Calculated properties

- NbMo5 (space group C2/m), (010) surface, 6.7 Å film: GGA-PBEsol calculated E_gap 0.00 eV
- In2Al2PSb3 (space group Cmm2): HSE density 4.785 g cm⁻³, avg. NN distance rNN 2.573 Å, lattice parameter a 8.701 Å, unit-cell parameter b 8.762 Å, unit-cell edge length c 6.189 Å, average nearest-neighbor distance around Sb (CN = 4) 2.730 Å
- Cu2HgSnTe4 (space group I-42m), Mo substituting for Hg, 1 in 4: HISS (remark: doubtful: the moment doesn't fit the electron count, so bands are partly filled on this k-mesh) calculated energy of the lowest unoccupied state relative to the highest occupied state 0.000 eV, total spin moment ms of the cell 2.25 Bohr magnetons, highest spin magnetic moment among all atomic sites 2.078 Bohr magnetons
- ordered GeS1.5Se0.5 (space group Cm, monoclinic), I_Se, dopant: I, 16.7%: rVV10 (remark: doubtful: the moment doesn't fit the electron count, so bands are partly filled on this k-mesh) calculated largest eigenvalue gap in the neighborhood of the Fermi level 0.848 eV, calculated energy of the lowest unoccupied state relative to the highest occupied state 0.000 eV
- Sc4Ga2O (space group I4/mmm): SevenNet-l3i5 (machine-learned potential) volume per atom 18.8 Å³/atom
- Au2Ag2SnBi (space group I4mm), (100) surface, 4.1 Å film: GGA-PBEsol surface energy per unit area 0.82 J m-2
- CuInPd2 (11-20) (space group P3m1, trigonal), 7.3 Å slab: GGA-PBEsol surface energy per unit area 0.99 J m-2
- BaNi3 (space group R-3m), (11-20) surface, 12.2 Å film: r²SCAN surface energy per unit area 1.24 J m-2
- Cr3FeMo2 (space group R-3m, rhombohedral): HSE density of states N(E) averaged over approximately EF ± 0.4 eV 0.762 states/eV per atom
- ordered Ga0.5Al0.5Sb (space group P-4m2, tetragonal), V_Sb^{0} (next to 4 Ga), pure-element reservoirs, 48-atom supercell: DFT-LDA (remark: doubtful: it includes the strain energy of another functional's geometry) ΔEf 3.22 eV
- ordered Hf0.2Zr0.4Ti0.4N (110) (space group I4mm, tetragonal), 4.4 Å slab: GGA-PBEsol density of states N(E) averaged over approximately EF ± 0.2 eV 0.522 states/eV per atom
- LaZnSi (space group P-6m2), (11-20) surface, 4.2 Å film: AM05 (remark: doubtful: it includes the strain energy of another functional's geometry) surface energy per unit area 1.42 J m-2